First-principles data

According to DFT (r2SCAN), WMo₃B₄ (space group Amm2) has a volume of 10.3 Å³/atom. At the r²SCAN+rVV10 level, HfTiS4 (space group C2/m) shows an elastic constant (C11) of 43.3 GPa, an elastic constant (C12) of 11.1 GPa, an elastic constant (C13) of 32.4 GPa, an elastic constant (C22) of 154 GPa, an elastic constant (C23) of 28.0 GPa and an elastic constant (C33) of 104 GPa.